When sulvanite Cu₃VS₄ is calculated with HSEsol, the top Γ-point phonon frequency ν_max with the long-range dipole-dipole (LO-TO) correction is 484 cm^-1.

We ran r²SCAN0 on Ta2AlC MAX phase (space group P63/mmc) (remark: the same as without the splitting, since it is a metal in r²SCAN0) and found that its top Γ-point phonon frequency ν_max with the long-range dipole-dipole (LO-TO) correction is 695 cm^-1.

When anatase TiO₂ is calculated with PBEsol, harmonic, on the crystal relaxed again in that, the top Γ-point phonon frequency ν_max with the long-range dipole-dipole (LO-TO) correction is 841 cm^-1.

We ran BEEF-vdW on diamond-cubic Ge (remark: the same as without the splitting, since it has no polar mode) and found that its top Γ-point phonon frequency ν_max with the long-range dipole-dipole (LO-TO) correction is 270 cm^-1. In experiments on it, the zone-centre LO phonon is 301 cm⁻¹ (300 K).

We ran revPBE+D3 on spinel ZnCr₂O₄ and found that its top Γ-point phonon frequency ν_max with the long-range dipole-dipole (LO-TO) correction is 665 cm^-1.

When γ-CuI (space group F4̄3m) is calculated with RPBE, the top Γ-point phonon frequency ν_max with the long-range dipole-dipole (LO-TO) correction is 124 cm^-1 and the longitudinal optical phonon frequency at the Γ point is 124 cm^-1. Measurements on it find a zone-centre LO phonon of 18.7 meV (zincblende, 4 K).

We ran r²SCAN+D3 on antimonselite (Sb₂Se₃) and found that its top Γ-point phonon frequency ν_max with the long-range dipole-dipole (LO-TO) correction is 232 cm^-1.

We ran BLYP on YAG (Y₃Al₅O₁₂) and found that its top Γ-point phonon frequency ν_max with the long-range dipole-dipole (LO-TO) correction is 820 cm^-1.